| Compound | Space group | Case | Method | Surface energy [J/m2] |
|---|---|---|---|---|
| chalcopyrite cadmium tin diarsenide (2 1 1) | - | - | r2SCAN+rVV10 | 0.7 |
| Th2CN | R-3m | (10-14) surface | DFT (r2SCAN) | 1.0 |